Calculated properties

Compound  Symmetry  Theory  Optical reflectivity R at 450 nm [%]  Optical reflectivity R at 550 nm [%]  Optical reflectivity R at 633 nm [%]  Optical reflectivity R at 650 nm [%]
Y6PSe3S2  C2/m  r²SCAN  11  46  66  68
LaAu3In  Cmcm  r²SCAN  56  62  69  70